Calculated properties

r2SCAN on HSE06 geometries gives the complex formed by interstitial O and Mg on the Si site (O$_\text{i}$–Mg$_\text{Si}$) in 4H-SiC (4H polytype, charge -1, spin 1/2, on the quasi-cubic site of Si, about Cs symmetry, nucleus: C with 4 Si at 1.86 to 1.90 Å, 2.83 Å from the atom with the most spin, mean of 2 alike) (remark: in a test radical the isotropic part was over 25% off the all-electron value) an A$_{iso}$(¹³C) of 22.9 MHz and an axial component b of the carbon-13 hyperfine tensor (A∥ = a + 2b) of 4.18 MHz.
HSE06 predicts that the complex formed by a substitutional Sn dopant and a substitutional B dopant (Sn$_\text{C}$–B$_\text{C}$) in cubic C [#227] (charge 0, spin 1/2, about C3v symmetry, nucleus: C with 4 C at 1.51 to 1.56 Å, 4.37 Å from the atom with the most spin, mean of 3 alike) has an A$_{iso}$(¹³C) of 3.98 MHz, an axial component b of the carbon-13 hyperfine tensor (A∥ = a + 2b) of 1.56 MHz, a site spin magnetisation (Voronoi-cell integration) of 0.011 electrons, a spin-up minus spin-down s occupation in the atom's PAW sphere of 0.001 electrons and a site-projected net spin of p character (PAW sphere) of 0.006 electrons.
DD-PBE0 on HSE06 geometries gives C on O's site next to Ti on Hf's site in HfO2 [Pca21] (charge +1, spin 1/2, on the O site with 3 Hf at a mean 2.10 Å, about C1 symmetry, nucleus: C with 1 O at 1.41 Å, 1 Ti at 1.94 Å and 1 Hf at 2.28 Å, part of the defect and with the most spin) (remark: this charge is never the stable one; the electron may be partly the host's own) an A$_{iso}$(¹³C) of 57.9 MHz, an axial component b of the carbon-13 hyperfine tensor (A∥ = a + 2b) of 54.8 MHz and a site spin magnetisation (Voronoi-cell integration) of 0.620 electrons.